[hybrid DFT (HSE06)] ordered Mg0.5Hg0.5Se0.5Te0.5 in R3m, No. 160: computed minimum vertical band gap = 1.010 eV
[vdW-DF2] TaNbCo3Ag in R3m, No. 160: DOS within ~0.2 eV of EF = 1.305 states/eV per atom
[DFT (LDA)] V3Mn2Fe in P4/mmm, No. 123 (remark: doubtful: it includes the strain energy of another functional's geometry): formation enthalpy = -0.29 eV atom⁻¹
[DFT-PBEsol] ordered Ga0.6Al0.4P0.4Sb0.6 in R3m, No. 160: formation enthalpy = -0.19 eV atom⁻¹